## Er2Ti3Si4 [P4_12_12]
r²SCAN results
mean interband ε″ (800–2500 nm): 31

## BaAl2Ge2 [I4/mmm]
r²SCAN results
mean interband ε″ (800–2500 nm): 6.1

## AuSe3 [Pnma]
r2SCAN+rVV10 results
mean interband ε″ (800–2500 nm): 8.0

## Sc2InAl [Cmmm]
r²SCAN results
mean interband ε″ (800–2500 nm): 24

## CoNiPd2 [P4/mmm]
r²SCAN results
mean interband ε″ (800–2500 nm): 39

## Sc3Ru3GaGe2 [P-62m]
r²SCAN results
mean interband ε″ (800–2500 nm): 21

## Pd2CuZn [P4/mmm]
r²SCAN results
mean interband ε″ (800–2500 nm): 31

## YCuGe2 [P2_1/m]
r²SCAN results
mean interband ε″ (800–2500 nm): 38

## Ti2MnGa2 [P4/mbm]
r²SCAN results
mean interband ε″ (800–2500 nm): 29

## Sc3InO [Cmcm]
r²SCAN results
mean interband ε″ (800–2500 nm): 19

## La2Mg4RhIr [Amm2]
r²SCAN results
mean interband ε″ (800–2500 nm): 31

## Ba2Au3InBi4 [P-4m2]
r2SCAN+rVV10 results
mean interband ε″ (800–2500 nm): 23